First-principles data

Calculations on MnFe₅Co (Cm, no. 8) with PBEsol yield a DOS within ~0.2 eV of E_F of 0.961 states/eV per atom, a spin polarisation near the Fermi level of 40.97 % and a largest atomic spin magnetic moment of 2.395 μB.
Calculations on γ-TiH (P42/mmc) (+3% biaxial strain in the (001) plane) with PET-OMAD-S (machine-learned potential) yield a mean atomic volume of 9.9 Å³/atom.
With HSE06@PBE, we obtain for In₆TeSe₂S₃ (Cm, no. 8) (-2.4% strain applied along the [100] axis) a calculated bandgap energy of 1.16 eV.
Calculations on HgMnSSe (R3m, no. 160) with HSEsol yield a largest atomic spin magnetic moment of 3.207 μB.
With RPBE, we obtain for ScAlO₃ (R3c, no. 161) (-1.2% strain applied along the [0001] axis) a calculated bandgap energy of 4.58 eV.
Calculations on Ti2GaAl (Cmmm) (+0.75% biaxial strain in the (100) plane) with PBE yield a calculated bandgap energy of 0.00 eV.
With PBEsol, we obtain for KLaZr₂O₆ (I4̄2m, no. 121) (biaxial ε_∥ = +2.4%, (001) plane) a calculated E_g (direct) of 3.460 eV.
Calculations on LaAlO₃ (Imma, no. 74) (biaxial ε_∥ = +1.2%, (001) plane) with PBEsol yield an E(ε) − E(0) of 3.771 meV per atom and a half-trace of the in-plane stress tensor (compression negative) of 4.863 GPa.
Calculations on InGaNAs (P3m1, no. 156) with PBE yield a calculated density of 5.769 g/cc, an average distance from each atom to its closest neighbor of 2.159 Å, a unit-cell parameter a of 3.807 Å, a cell length c of 6.270 Å and a mean N-site bond distance (CN = 4) of 2.205 Å.
With HSEsol, we obtain for PbO (Pmn2₁, no. 31) a calculated bandgap energy of 2.45 eV. Experimentally, PbO (tetragonal, P4/nmm) has a band gap of 1.9 eV (indirect).
With MACE-MPA-0 (machine-learned potential), we obtain for Ba2TiRuO6 (P4/mmm) a bulk modulus K of 163 GPa.
With revPBE, we obtain for Al₃B₅C (Amm2, no. 38) a DOS within ~0.2 eV of E_F of 0.173 states/eV per atom.